Computed values

| Crystal | Symmetry | Case | Functional | Remark | Result |
|---|---|---|---|---|---|
| triclinic PdCrF6 | P-1 | - | DFT-HSE06 | without scattering by spins | lattice thermal conductivity along a at 300 K by the Boltzmann equation in HSE06 9.17 W/(m K); lattice thermal conductivity along b at 300 K by the Boltzmann equation in HSE06 7.47 W/(m K); lattice thermal conductivity along c at 300 K by the Boltzmann equation in HSE06 11.09 W/(m K); mean lattice thermal conductivity with one isotope of each element at 300 K by the Boltzmann equation in HSE06 9.41 W/(m K); lattice thermal conductivity in its best direction at 300 K by the Boltzmann equation in HSE06 11.86 W/(m K) |
| orthorhombic TbNiIn2 | Cmcm | (170) surface plane, spin polarization neglected | r2SCAN+rVV10 | - | surface energy 1.36 J/m² |